[HSE06 + SOC] La(SeO3)F [P21/m], electrons: (S²σ/τ)_max at room temperature = 12 ×10¹⁰ W/(m K² s), (S²σ/τ)_max at T = 600 K = 28 ×10¹⁰ W/(m K² s), (S²σ/τ)_max at T = 900 K = 39 ×10¹⁰ W/(m K² s)
[HSE06 + SOC] Cd5Te4Se [P3m1], electrons: (S²σ/τ)_max at room temperature = 1.2 ×10¹⁰ W/(m K² s), (S²σ/τ)_max at T = 600 K = 2.5 ×10¹⁰ W/(m K² s), (S²σ/τ)_max at T = 900 K = 3.8 ×10¹⁰ W/(m K² s)
[r²SCAN + SOC] MgP2 [Cmce], valence-band holes (remark: The undoped crystal's own electrons and holes change the coefficient by 10 μV/K or more up to 10¹⁸ per cm³ at 900 K, and the second set's often at heavier doping and lower temperature too. Those values hang on the gap, and on giving electrons and holes the same relaxation time. r2SCAN usually makes a gap too narrow. HSE06 gives these bands a gap of 1.30 eV): (S²σ/τ)_max at T = 600 K = 20 ×10¹⁰ W/(m K² s), (S²σ/τ)_max at T = 900 K = 41 ×10¹⁰ W/(m K² s)
[HSE06 + SOC] K2ZrSi3O9 [P63/m], electrons: (S²σ/τ)_max at room temperature = 3.8 ×10¹⁰ W/(m K² s)
[HSE06 + SOC] β-HgS, valence-band holes: (S²σ/τ)_max at room temperature = 12 ×10¹⁰ W/(m K² s), (S²σ/τ)_max at T = 600 K = 35 ×10¹⁰ W/(m K² s), (S²σ/τ)_max at T = 900 K = 65 ×10¹⁰ W/(m K² s)
[DFT-HSE06] Bi2(SeO3)3 [P2_1/c], conduction-band electrons: (S²σ/τ)_max at T = 600 K = 16 ×10¹⁰ W/(m K² s), (S²σ/τ)_max at T = 900 K = 20 ×10¹⁰ W/(m K² s)
[HSE06 + SOC] magnetoplumbite-type SrAl12O19, valence-band holes: (S²σ/τ)_max at room temperature = 4.5 ×10¹⁰ W/(m K² s), (S²σ/τ)_max at T = 600 K = 6.2 ×10¹⁰ W/(m K² s), (S²σ/τ)_max at T = 900 K = 6.9 ×10¹⁰ W/(m K² s)
[HSE06 + SOC] Na7Al3O8 [P-1], valence-band holes (remark: The holes are so heavy that they may hop rather than move in bands, which the calculation assumes): (S²σ/τ)_max at room temperature = 3.1 ×10¹⁰ W/(m K² s), (S²σ/τ)_max at T = 600 K = 2.8 ×10¹⁰ W/(m K² s), (S²σ/τ)_max at T = 900 K = 3.2 ×10¹⁰ W/(m K² s)
[r²SCAN + SOC] Sr2GeO4 [P21/c], holes (remark: The holes are so heavy that they may hop rather than move in bands, which the calculation assumes): (S²σ/τ)_max at T = 900 K = 8.2 ×10¹⁰ W/(m K² s)
[HSE06 + SOC] Ba2ZrTaS6 [P2_1/c], conduction-band electrons: (S²σ/τ)_max at T = 600 K = 6.5 ×10¹⁰ W/(m K² s)
[r²SCAN + SOC] LaAuSb [P6_3/mmc], conduction-band electrons (remark: The undoped crystal's own electrons and holes change the coefficient by 10 μV/K or more up to 10²⁰ per cm³ at 300 K, up to 10²⁰ at 600 K and up to 10²⁰ at 900 K, and the second set's often at heavier doping and lower temperature too. Those values, of which some even have their sign reversed, hang on the overlap, and on giving electrons and holes the same relaxation time. r2SCAN can close a real gap): (S²σ/τ)_max at room temperature = 5.1 ×10¹⁰ W/(m K² s)
[HSE06 + SOC] Bi4As2S3 [P-3m1], holes: (S²σ/τ)_max at T = 600 K = 29 ×10¹⁰ W/(m K² s), (S²σ/τ)_max at T = 900 K = 52 ×10¹⁰ W/(m K² s)
[r²SCAN + SOC] WMo2Se4S2 [P3m1], valence-band holes (remark: The undoped crystal's own electrons and holes change the coefficient by 10 μV/K or more up to 10¹⁹ per cm³ at 900 K, and the second set's often at heavier doping and lower temperature too. Those values hang on the gap, and on giving electrons and holes the same relaxation time. r2SCAN usually makes a gap too narrow. HSE06 gives these bands a gap of 1.13 eV): highest power factor normalised by the relaxation time at room temperature with a Seebeck coefficient of magnitude no less than 100 microvolts per K = 4.3 ×10¹⁰ W/(m K² s)
[HSE06 + SOC] CuAuTeSe3 [P2_1/m], valence-band holes: (S²σ/τ)_max at T = 600 K = 19 ×10¹⁰ W/(m K² s), (S²σ/τ)_max at T = 900 K = 34 ×10¹⁰ W/(m K² s)
[r²SCAN + SOC] nevskite (BiSe), conduction-band electrons (remark: The undoped crystal's own electrons and holes change the coefficient by 10 μV/K or more up to 10²⁰ per cm³ at 300 K, up to 10²⁰ at 600 K and up to 10²⁰ at 900 K, and the second set's often at heavier doping and lower temperature too. Those values hang on the overlap, and on giving electrons and holes the same relaxation time. r2SCAN can close a real gap. HSE06 gives these bands no gap): (S²σ/τ)_max at T = 600 K = 17 ×10¹⁰ W/(m K² s), (S²σ/τ)_max at T = 900 K = 26 ×10¹⁰ W/(m K² s)
[r²SCAN + SOC] Ba3Se2S [P-3m1], valence-band holes: highest power factor normalised by the relaxation time at room temperature with a Seebeck coefficient of magnitude no less than 100 microvolts per K = 15 ×10¹⁰ W/(m K² s)
[HSE06 + SOC] TiFeCoAl [F-43m], valence-band holes: (S²σ/τ)_max at room temperature = 10 ×10¹⁰ W/(m K² s), (S²σ/τ)_max at T = 600 K = 30 ×10¹⁰ W/(m K² s), (S²σ/τ)_max at T = 900 K = 62 ×10¹⁰ W/(m K² s)
[r²SCAN + SOC] LaHO [P4/nmm], holes: (S²σ/τ)_max at T = 600 K = 8.3 ×10¹⁰ W/(m K² s), (S²σ/τ)_max at T = 900 K = 11 ×10¹⁰ W/(m K² s)
[HSE06 + SOC] HfSiSe [P4/nmm], valence-band holes: (S²σ/τ)_max at T = 900 K = 2.9 ×10¹⁰ W/(m K² s)
[HSE06 + SOC] tetradymite (Bi2Te2S), valence-band holes: highest power factor normalised by the relaxation time at room temperature with a Seebeck coefficient of magnitude no less than 100 microvolts per K = 10 ×10¹⁰ W/(m K² s)
[HSE06 + SOC] 2-MnP4, valence-band holes: (S²σ/τ)_max at room temperature = 17 ×10¹⁰ W/(m K² s), (S²σ/τ)_max at T = 600 K = 45 ×10¹⁰ W/(m K² s), (S²σ/τ)_max at T = 900 K = 63 ×10¹⁰ W/(m K² s)
[r²SCAN + SOC] Ba5In4Te4S7 [Imm2], conduction-band electrons: (S²σ/τ)_max at room temperature = 3.8 ×10¹⁰ W/(m K² s), (S²σ/τ)_max at T = 600 K = 13 ×10¹⁰ W/(m K² s), (S²σ/τ)_max at T = 900 K = 23 ×10¹⁰ W/(m K² s)
[HSE06 + SOC] NaNbS2 [P6_3/mmc], valence-band holes: (S²σ/τ)_max at T = 600 K = 23 ×10¹⁰ W/(m K² s)
[r²SCAN + SOC] ordered W0.25Mo0.75Se2 [P-6m2], conduction-band electrons (remark: The undoped crystal's own electrons and holes change the coefficient by 10 μV/K or more up to 10¹⁸ per cm³ at 900 K, and the second set's often at heavier doping and lower temperature too. Those values hang on the gap, and on giving electrons and holes the same relaxation time. r2SCAN usually makes a gap too narrow): highest power factor normalised by the relaxation time at room temperature with a Seebeck coefficient of magnitude no less than 100 microvolts per K = 16 ×10¹⁰ W/(m K² s)
[r²SCAN + SOC] La2ScInO6 [P2_1/c], valence-band holes: highest power factor normalised by the relaxation time at room temperature with a Seebeck coefficient of magnitude no less than 100 microvolts per K = 8.4 ×10¹⁰ W/(m K² s)
[r²SCAN + SOC] ordered MoSe1.5S0.5 [P-6m2], valence-band holes (remark: The undoped crystal's own electrons and holes change the coefficient by 10 μV/K or more up to 10¹⁹ per cm³ at 600 K and up to 10¹⁹ at 900 K, and the second set's often at heavier doping and lower temperature too. Those values, of which some even have their sign reversed, hang on the gap, and on giving electrons and holes the same relaxation time. r2SCAN usually makes a gap too narrow): highest power factor normalised by the relaxation time at room temperature with a Seebeck coefficient of magnitude no less than 100 microvolts per K = 4.0 ×10¹⁰ W/(m K² s), highest power factor normalised by the relaxation time at 600 K with a Seebeck coefficient of magnitude no less than 100 microvolts per K = 20 ×10¹⁰ W/(m K² s)
[HSE06 + SOC] Y2ZnS4 [Pnma], conduction-band electrons: (S²σ/τ)_max at T = 600 K = 27 ×10¹⁰ W/(m K² s), (S²σ/τ)_max at T = 900 K = 37 ×10¹⁰ W/(m K² s)
[r²SCAN + SOC] CuIn5Se4S4 [P-42m], valence-band holes (remark: The undoped crystal's own electrons and holes change the coefficient by 10 μV/K or more up to 10¹⁹ per cm³ at 600 K and up to 10²⁰ at 900 K, and the second set's often at heavier doping and lower temperature too. Those values, of which some even have their sign reversed, hang on the gap, and on giving electrons and holes the same relaxation time. r2SCAN usually makes a gap too narrow. HSE06 gives these bands a gap of 1.34 eV; The holes are so heavy that they may hop rather than move in bands, which the calculation assumes): (S²σ/τ)_max at room temperature = 15 ×10¹⁰ W/(m K² s), (S²σ/τ)_max at T = 600 K = 18 ×10¹⁰ W/(m K² s)
[r²SCAN + SOC] ThB2O5 [C2/c], valence-band holes: (S²σ/τ)_max at T = 900 K = 59 ×10¹⁰ W/(m K² s)
[HSE06 + SOC] Ba2Ca2P2O [I4/mmm], valence-band holes: (S²σ/τ)_max at T = 600 K = 17 ×10¹⁰ W/(m K² s), (S²σ/τ)_max at T = 900 K = 35 ×10¹⁰ W/(m K² s)
[HSE06 + SOC] Sr2Al6O11 [Pnnm], conduction-band electrons: (S²σ/τ)_max at room temperature = 2.8 ×10¹⁰ W/(m K² s), (S²σ/τ)_max at T = 600 K = 7.4 ×10¹⁰ W/(m K² s), (S²σ/τ)_max at T = 900 K = 12 ×10¹⁰ W/(m K² s)
[HSE06 + SOC] Pb3SnTe4 [Pm-3m], conduction-band electrons: (S²σ/τ)_max at room temperature = 4.8 ×10¹⁰ W/(m K² s), (S²σ/τ)_max at T = 600 K = 19 ×10¹⁰ W/(m K² s), (S²σ/τ)_max at T = 900 K = 45 ×10¹⁰ W/(m K² s)